{"formula": "Ba2Nb2O7", "sg": "Cmc21", "case": "(130) surface, ending in O over O and Ba, from the bulk band edges", "xc": "r²SCAN", "ionization energy [eV]": 5.81}